crystal; space group; case; lab value; functional; result
LiI(1 1 0) surface; #225; 17.0 Å thick layer; LiI (Fm-3m): electron affinity = 1.4 eV; GGA-PBEsol; CBM depth below vacuum 2.0 eV
NbS2; #194; free-standing 2D crystal, 2 layers thick; -; DFT-LDA; E_vac − E_F 6.3 eV
zinc-blende SnC; -; -; -; r²SCAN; atomic volume 16 Å^3/atom
In2PSb; R3m; (11-20) surface, 4.4 Å film; -; GGA-PBE; ionisation energy 5.1 eV
InGaAlAs3; #25; Zn incorporated on the In sublattice, substitution level 1/4; -; GGA-PBEsol; "a-axis lattice constant 4.058 Å; b-axis lattice constant 12.17 Å; c-axis lattice parameter 5.819 Å; mean dopant–neighbour distance over the 4 closest atoms 2.437 Å; volume change per atom -2.159 %"
ScInN2; R-3m; (10-10) surface, 5.6 Å film; -; GGA-PBE; E_vac − E_F 4.6 eV
rutile-type SiO2(1 0 0) surface; -; 6.3 Å thick layer; SiO2 (phase not stated): mean surface energy = 0.287 J/m² (surface free energy in vacuo); SevenNet-0 (machine-learned potential); surface energy σ 1.1 J/m2
In2AlGa3N6; #1; -; -; GGA-PBEsol; mean separation ⟨d⟩ between gallium and its 4 closest neighbors 1.951 Å
Ta2NbC3(0 0 1) surface; #71; 4.7 Å thick layer; -; GGA-PBEsol; E_vac − E_F 4.3 eV
Mo2GaC MAX phase; P63/mmc; Sn substituting for Ga, under +1.2% of biaxial strain in the (0001) plane (on the ordered crystal's own axes), 12.5% Sn; -; DFT-LDA; DOS within ~0.4 eV of E_F 0.577 states/eV per atom
Al5Sb2PAs2; #8; -; -; PET-MAD-S 1.6 (machine-learned potential); enthalpy of formation -0.5 eV/atom
CsBC7; #38; neutral Cs vacancy, 36 atoms per supercell; -; GGA-PBEsol; "average outward movement of the atoms coordinating the defect site -0.033 Å; maximum displacement of a host atom from its unrelaxed position 0.162 Å"